First-principles data

NiGaO2 in P21/m
functional: r2SCAN meta-GGA
formation energy: -1.45 eV per atom

AlCoFe4Si4 in P4mm
functional: r2SCAN meta-GGA
formation energy: -0.32 eV per atom

Zn3Li5NaSe3S3 in P31m
functional: r2SCAN meta-GGA
formation energy: -1.23 eV per atom

AlRh4Mg3 in I4_1/amd
functional: r2SCAN meta-GGA
formation energy: -0.68 eV per atom

α-Ti2O3
functional: r2SCAN meta-GGA
formation energy: -3.16 eV per atom
measured: formation enthalpy = -1520.9 kJ/mol, or -3.1526 eV/atom (β, 298 K)

Pb3MgS4 in P4/mmm
functional: r2SCAN meta-GGA
formation energy: -0.84 eV per atom

NaSbSe2 in C2/c
functional: r²SCAN+rVV10
formation energy: -0.75 eV per atom

Cs6Pt7Ge7 in P-6
functional: vdW-DF3-opt2
formation energy: -0.26 eV per atom

Ti2CH2 in P3m1
functional: optB86b-vdW
formation energy: -0.67 eV per atom

VSc2C2N in P6_3/mmc
functional: r2SCAN meta-GGA
formation energy: -1.13 eV per atom

Na4TeBr2 in Cmmm
functional: r2SCAN meta-GGA
formation energy: -1.33 eV per atom

ZnCdP4 in C2
functional: HSEsol
formation energy: -0.20 eV per atom